SiC (Ama2) by PBE => density of states within about 0.4 eV of the Fermi level 0.177 states/eV per atom
TiWMoReS8 (Pmm2) by PBE => density of states within about 0.4 eV of the Fermi level 0.183 states/eV per atom
HfNbN2 (P3m1) by PBE => density of states within about 0.4 eV of the Fermi level 0.360 states/eV per atom
Fe3Al (Fm-3m) by r2SCAN+rVV10 => density of states within about 0.4 eV of the Fermi level 0.758 states/eV per atom, spin polarisation near the Fermi level -54.83 %, largest spin moment on one atom 2.634 μB; vs lab value: ordered moment 1.46 μB (D03, for Fe, 298 K, A site, neutron diffraction)
HfZr2Ti2N5 (Cm), neutral zirconium vacancy defect (site 2 of 2), 30-atom cell by r2SCAN => density of states within about 0.4 eV of the Fermi level 0.271 states/eV per atom
SnGe5Si2 (R3m) by PBE => density of states within about 0.4 eV of the Fermi level 0.077 states/eV per atom
IrAgCuAl9 (P4mm) by PBEsol => density of states within about 0.4 eV of the Fermi level 0.333 states/eV per atom
tetragonal WSi2 (I4/mmm), neutral silicon on the tungsten site, 27-atom cell by WC => density of states within about 0.4 eV of the Fermi level 0.232 states/eV per atom